First-principles data

r2SCAN+rVV10 predicts that SnSr3I2 (space group C2/m) has an E_compound − E_competing phases of 22 meV/atom.
r2SCAN gives GeW2TeSe4 (space group P3) (remark: with spin-orbit coupling) an E_compound − E_competing phases of 31 meV/atom.
r2SCAN+rVV10 gives ZnLaSbTe (space group P-3m1) an E_compound − E_competing phases of 177 meV/atom and a N(E_F) of 0.03 per eV per atom.
r2SCAN+D4 gives Bi2OS2 (space group P4/nmm) an E_compound − E_competing phases of -6 meV/atom.
r2SCAN+rVV10 gives Bi2AgCuK4 (space group C2/m) (remark: with spin-orbit coupling) an E_compound − E_competing phases of 51 meV/atom.
r2SCAN gives TlHg2Ti4C3 (space group R3m) an E_compound − E_competing phases of 49 meV/atom and a N(E_F) of 0.44 per eV per atom.
r2SCAN gives PbAl2Pd2Ir (space group I4/mmm) (remark: with spin-orbit coupling) an E_compound − E_competing phases of 45 meV/atom.
r2SCAN predicts that Al4Ni14Co26PrLiB12 (space group R3m) has an E_compound − E_competing phases of 42 meV/atom and a N(E_F) of 0.61 per eV per atom.
r2SCAN predicts that Ag3Si8H8I3 (space group P321) (remark: with spin-orbit coupling) has an E_compound − E_competing phases of 71 meV/atom.
r2SCAN gives SiC (space group Pbam) an E_compound − E_competing phases of 57 meV/atom.
r2SCAN predicts that Zn41Hf4Sc18 (space group P3) has an E_compound − E_competing phases of 26 meV/atom, a cohesive energy of the solid of 2.87 eV per atom and a N(E_F) of 0.45 per eV per atom.
r2SCAN gives IrBa3O6 (space group P2_1/c) an E_compound − E_competing phases of -8 meV/atom.